[HSE06] LaAl3 intermetallic (R-3m) (remark: doubtful: it includes the strain energy of another functional's geometry): energy relative to the P63/mmc structure = 80.45 meV/atom